Task: estimate the HISS result for a film, in (001) orientation, of Rh4Pd (approx. thickness: 14 Å, orientation: {110} (parent cubic basis)).
Answer: calculated bandgap 0.0 eV

Task: estimate the r2SCAN result for Co2Ni2GeSi3 (Fmm2).
Answer: calculated bandgap 0.0 eV

Q: What does r2SCAN give for ZrPd2Si2 (Cmc21)?
A: The calculated bandgap is 0.0 eV.

Q: What does HSE06 give for InGaS2 (I4/mcm)?
A: The calculated bandgap is 0.0 eV.

Task: estimate the r2SCAN result for Ca5Ag(110) (P4/mmm) (10.6-Å-thick slab).
Answer: calculated bandgap 0.0 eV

Q: What does r2SCAN give for a film, in (110) orientation, of VRu (ca. 13 Å thick)?
A: The calculated bandgap is 0.0 eV.

Q: What does HSEsol give for a film, in (110) orientation, of Mg2Sc3Ni2 (thickness ≈ 11 Å, indices referred to the ordered cell, In substituted for the outermost Mg)?
A: The calculated bandgap is 0.0 eV.

Q: What does CAM-B3LYP give for HfZrTiS3Se3 (R3)?
A: The calculated bandgap is 3.6 eV.

Task: estimate the PBEsol result for Au3Ag2In(100) (Pmmn) (9.6-Å-thick slab).
Answer: calculated bandgap 0.0 eV

Task: estimate the HSE06 result for Zr5AlPb2 (I4/mcm).
Answer: calculated bandgap 0.0 eV

Task: estimate the PBEsol result for Y2GeAs(001) (Cmcm) (6.0-Å-thick slab).
Answer: calculated bandgap 0.0 eV

Task: estimate the DD-PBE0 result for BaSr3Sb2O (I4mm).
Answer: calculated bandgap 1.5 eV

Q: What does HSE06 give for the (100) surface of MgHgTe2 (Pmn21) (11.5 Å film)?
A: The calculated bandgap is 2.0 eV.

Q: What does r2SCAN give for the (110) surface of CaMgLa2 (P4mm) (13.0 Å film)?
A: The calculated bandgap is 0.0 eV.

Task: estimate the HSE06 result for a film, in (10-10) orientation, of Sr2Pt3Zn6 (thickness ≈ 13 Å, indices referred to the ordered cell, Ag substituted for the outermost Pt).
Answer: calculated bandgap 0.0 eV

Q: What does PBEsol give for VSn2(101) (I4/mcm) (6.2-Å-thick slab)?
A: The calculated bandgap is 0.0 eV.

Task: estimate the PBEsol result for Ag2CdSiSeTe3 (Cm) (remark: doubtful: it relaxed to a cell whose proportions differ from the given one's by over 8%).
Answer: calculated bandgap 0.2 eV

Task: estimate the MS0 result for a film, in (001) orientation, of Nb2Ru (~10 Å thick, outermost Nb replaced by V).
Answer: calculated bandgap 0.0 eV

Task: estimate the HSE06 result for LiBaGaP2(001) (C2/m) (8.3-Å-thick slab).
Answer: calculated bandgap 1.4 eV

Task: estimate the HSE06 result for Ga2In2As3Sb (Cmm2).
Answer: calculated bandgap 0.3 eV

Q: What does HSE06 give for Ba2SrSb2(11-20) (P-3m1) (8.6-Å-thick slab)?
A: The calculated bandgap is 0.9 eV.

Task: estimate the HSE06 result for the (100) surface of FeNbGe2 (P4/nmm) (7.2 Å film).
Answer: calculated bandgap 0.0 eV

Q: What does PBEsol+DMFT give for Y2CoNi3Si2Ge2 (I212121)?
A: The calculated bandgap is 0.0 eV.

Q: What does HSE06 give for a film, in (100) orientation, of TiCoPtGa (~10 Å thick, outermost Ga replaced by In)?
A: The calculated bandgap is 0.0 eV.